Simulation summary

| crystal | symmetry | theory | remark | formation energy [eV/atom] |
|---|---|---|---|---|
| VTaSi4 | #8 | DFT-r2SCAN | - | -0.03 |
| SnGdS | #129 | DFT-HSE06 | - | -1.16 |
| La2MgNa | #25 | DFT-HSE06 | - | 0.09 |
| ordered Hf0.5Zr0.5B2 | #191 | DFT-r2SCAN | - | -1.08 |
| Al2CuNi2 | #156 | r²SCAN+rVV10 | - | -0.35 |
| Ti5WC4Si2 | #156 | AM05 | doubtful: it includes the strain energy of another functional's geometry | -0.78 |
| NiRhSi2 | #99 | AM05 | - | -0.71 |
| ZnGe | Cmc21 | PET-OMAD-S (machine-learned potential) | - | 0.21 |
| K5PS | #123 | rSCAN | - | -0.69 |
| LuLiS2 | #141 | PET-MAD-S 1.6+D3(BJ) (machine-learned potential) | - | -2.18 |
| ordered Cs0.75K0.25I | #65 | DFT-HSE06 | - | -1.73 |
| Al2NiAgTi2 | #187 | OFR2 | - | -0.31 |
| Au2Y3Si | #123 | PET-MAD-S 1.6 (machine-learned potential) | - | -0.80 |
| NaGeSb | #186 | PET-OMat-S (machine-learned potential) | - | -0.19 |
| Ga3TiPt4Ge4 | #215 | MACE-MPA-0 (machine-learned potential) | - | -0.54 |
| MgZr3Au2NiAl2 | Amm2 | PET-OMat-S (machine-learned potential) | - | -0.56 |